| Compound | System | Functional | Remark | Average O 1s XPS binding-energy shift (initial-state approximation, referenced to the same atoms without the defect) [eV] |
|---|---|---|---|---|
| a-InZnO (In:Zn = 1:3) | 11 O atoms (those within 4 Å of the defect) at interstitial H (charge -1; as H on metal; nearest metals Zn at 1.5 Å, Zn at 1.8 Å, Zn at 2.1 Å, Zn at 2.7 Å and Zn at 3.1 Å) | DFT (r2SCAN) | not checked against measurements; a learned potential made the glass; usually not the lowest form at this charge; without the cell's charged background, about 0.2 eV higher per unit of positive charge | -0.13 |
| In-Ga-Zn oxide (amorphous, 2:3:1 metal atomic ratio) | 18 O atoms (those within 4 Å of the defect) at an O vacancy with one H 3.4 Å away (charge -1; as H on metal; the missing O was bonded to 2 In, 1 Ga and 1 Zn; the metals nearest to the vacant site are In at 1.5 Å, In at 1.8 Å, In at 2.6 Å, In at 2.8 Å and Ga at 3.4 Å) | DFT (r2SCAN) | not checked against measurements; a learned potential made the glass; metals trap two of the electrons, and in HSE06 such forms are almost never as stable as charge +1; without the cell's charged background, about 0.2 eV higher per unit of positive charge | 0.07 |